{"compound": "LiAg2VO4", "space_group": "I-4", "method": "DFT-r2SCAN", "averaged Li self-IFC [N/m]": 76, "averaged Ag self-IFC [N/m]": 47, "averaged V self-IFC [N/m]": 721, "averaged O self-IFC [N/m]": 214}
{"compound": "Cu2GaAlTe4", "space_group": "I-42m", "method": "HSE06+SOC", "undoped Seebeck coefficient at 600 K [μV/K]": -284, "undoped Seebeck coefficient at 900 K [μV/K]": -198}